Computed values

La2Rh5B4 [Fmmm, #69], Co_Rh (site 1 of 3), on 1 of 15 sublattice sites / DFT-r2SCAN / substitution energy: 1.23 eV
GaCl (gallium monochloride) [C2/m, #12], nanosheet, 4-layer / MS0 / calculated energy gap: 1.01 eV
PbClI [P4/nmm], (100) surface, 9.5 Å film / DFT-r2SCAN / surface formation energy: 0.06 J m-2
(001)-oriented Pt7Ag5 surface [C2/m, #12], slab thickness = 6.9 Å / DFT-r2SCAN / average nearest-neighbor distance: 2.789 angstrom / slab thickness d between the centres of the outermost atoms: 5.086 angstrom / smallest interatomic separation: 2.779 angstrom
IrZn2Ge [P63/mmc] / DFT-r2SCAN / density of states N(E) averaged over approximately EF ± 0.2 eV: 0.183 states/eV per atom
BaNiF6 (barium hexafluoronickelate(IV)), film with its surfaces parallel to the (11-20) planes, about 11 Å thick, with chlorine in place of the outermost fluorine / HSE12 (remark: doubtful: the run may have ended in a false, metastable or unconverged electronic or spin state) / magnetic moment per atom: 0.11 μB per atom
In2Al2Ga2Te5Se [Cm, #8] / r²SCAN0 / calculated energy gap: 2.55 eV
Na2TaNbO6 [R3, #146] / DFT-PBEsol / V/N: 11.9 Å³ per atom
(010)-oriented Sc3Cu surface [Immm, #71], slab thickness = 9.5 Å / DFT-r2SCAN / density of states N(E) averaged over approximately EF ± 0.2 eV: 1.599 states/eV per atom
(110)-oriented Hf5RuRh4 surface [P4/mmm, #123], slab thickness = 9.3 Å / DFT-PBEsol / vacuum work function: 4.16 eV
Y2ZnAl [P4/mmm], (110) surface, 5.0 Å film / r²SCAN+SOC (remark: doubtful: it includes the strain energy of another functional's geometry) / surface formation energy: 1.18 J m-2
Pt2AuAg3 [P-3m1], (0001) surface, 21.2 Å film / GAM (remark: doubtful) / density of states N(E) averaged over approximately EF ± 0.2 eV: 0.351 states/eV per atom
TaN (tantalum nitride) [I41md, #109], (110) face, slab thickness = 17.4 Å / DFT-PBEsol / calculated energy gap: 0.38 eV [expt.: bulk TaN (ε, hexagonal, P-62m): band gap = 0 eV (a metal, no gap)]
InAlSe2 [P-1, #2] / DFT-HSE06 / direction-averaged hole mass mh (harmonic mean): 0.311 mₑ
(10-10)-oriented Mg3Y3PtSi2 surface [P-62m, #189], slab thickness = 6.2 Å / DFT (LDA) / density of states N(E) averaged over approximately EF ± 0.2 eV: 0.450 states/eV per atom
Ti5MoBi2 [I4/mmm, #139] / DFT-PBEsol / density of states N(E) averaged over approximately EF ± 0.4 eV: 0.899 states/eV per atom